DFT results

We ran PBEsol on Mg4SSe2Te in P3m1 and found that its mean atomic volume is 26.8 Å³ per atom.

We ran PBE on Al2CS in R3m, no. 160 (-3% biaxial strain in (0001), no Poisson relaxation) and found that its ε(0) is 11.1.

We ran PBE on LaO3Sc in P3m1, no. 156 (remark: without LO-TO splitting) and found that its highest Γ-point phonon frequency is 566 1/cm.

We ran PBE on Al6Te7 in P21/m and found that its density of states within about 0.4 eV of the Fermi energy is 0.180 states/eV per atom.